DFT results

We ran LAK on r²SCAN geometries on an O atom (bonded to 1 Ga and 2 Zn; 2.55 Å from the defect) at an O vacancy holding two H (charge 0; as two H on metals; the missing O was bonded to 2 In, 1 Ga and 1 Zn; nearest metals In at 2.1 Å, Zn at 2.2 Å, Ga at 2.3 Å, In at 2.6 Å and Zn at 3.0 Å) in amorphous-phase InGaZnO4 (remark: such values missed their lab check; a learned potential made the glass) and found that its electric quadrupole coupling constant C_Q of the O-17 nucleus is 5.29 MHz.